First-principles data

Q: What does r²SCAN give for La3Al (space group Pm-3m, no. 221)?
A: The shear elastic modulus is 19 GPa and the tensile modulus is 49 GPa.

Q: What does HSE give for BaSrScNbO6 (space group I-4, no. 82)?
A: The ΔH_f is -3.23 eV/atom.

Q: What does r2SCAN+rVV10 give for KScO2 (space group R-3m, no. 166)?
A: The shear elastic modulus is 72 GPa and the tensile modulus is 177 GPa.

Q: What does r²SCAN give for LiMn4GaSe6 (space group P6_3, no. 173)?
A: The cell volume per atom is 24.5 Å³/atom.

Task: estimate the PBEsol+DMFT at 600 K, paramagnetic result for BaYMn2O5 (space group P4/mmm, no. 123) (double counting: following, kelvin: 600).
Answer: PM-state E_gap (DMFT) 0.0 eV, largest long-time local moment (z component, paramagnetic DMFT) 4.3 Bohr magnetons and highest DMFT-calculated instantaneous local moment along the quantization axis 4.36 Bohr magnetons

Task: estimate the r²SCAN result for BaRh6B4 (space group P6/mmm, no. 191) (without spin polarization).
Answer: ΔH_f -0.43 eV/atom

Task: estimate the r²SCAN result for Li2BeF4 (space group Fd-3m).
Answer: density ρ 2.85 g cm⁻³ and E_coh 4.82 eV/atom

Q: What does r²SCAN give for V2Mn3Fe4Al3 (space group P-3m1)?
A: The ΔH_f is -0.18 eV/atom.

Q: What does GGA-PBE give for NaCa3TaN4 (space group P-1)?
A: The cell volume per atom is 16.3 Å³/atom.

Q: What does r²SCAN give for Nb4NiP (space group P4/mcc, no. 124)?
A: The ΔH_f is -0.50 eV/atom.

Task: estimate the r²SCAN result for Bi2SiO5 (space group C2/c).
Answer: net magnetization 0.00 Bohr magnetons per atom

Q: What does HSE give for PtI3Cl (space group Cc)?
A: The computed smallest valence-to-conduction band separation at the same k-point is 1.34 eV.